Calculated properties

When zinc metasilicate (ZnSiO<sub>3</sub>) in Amm2, #38 is calculated with MN12-L, the calculated smallest direct gap is 2.828 eV.
When MgAgAs-type ScAuSn (under 4 GPa pressure) is calculated with HSE06, the calculated smallest direct gap is 1.837 eV.